Computed values

Crystal & Space group & Theory & Remark & Result \\
\hline
Ru8Ga & I4/mmm & MACE-MPA-0 (machine-learned potential) & - & softest optical mode frequency at q = 0 (negative if unstable) 110.9 cm⁻¹ \\
LaRuN2 & P3121 & MACE-MPA-0 (machine-learned potential) & - & softest optical mode frequency at q = 0 (negative if unstable) 70.02 cm⁻¹ \\
orthorhombic NiPdSi$_{2}$ & Pmc2$_{1}$ & DFT-LDA & doubtful: it includes the strain energy of another functional's geometry & ΔH$_{f}$ -0.59 eV atom⁻¹ \\
tetragonal Nb$_{2}$Mn & I4/mmm & PET-OMat-S (machine-learned potential) & - & average volume per atom 15.9 Å³/atom \\
FeCoPt4Ni4 & P4mm & optB88-vdW & - & DOS within ~0.2 eV of E$_{F}$ 1.304 states/eV per atom; electron spin polarization in an energy window around E$_{F}$ -51.54 %; highest spin moment of any atom 2.755 μ_B \\
Rb6Bi2SC4O16 & Fd-3 & MACE-MPA-0 (machine-learned potential) & without LO-TO splitting & highest-frequency Γ mode without LO–TO splitting 1261 cm⁻¹ \\
hexagonal Nb$_{2}$Cr$_{3}$N$_{5}$ & P$\bar{6}$m2 & PBEsol+DMFT & - & maximum long-time d-shell magnetic moment in the paramagnetic phase 0.816 μ_B; largest instantaneous d-shell magnetic moment 2.034 μ_B; mass enhancement m*/m 1.572 \\
cubic BaPbO$_{3}$ & - & DFT-LDA & - & DOS within ~0.2 eV of E$_{F}$ 0.389 states/eV per atom \\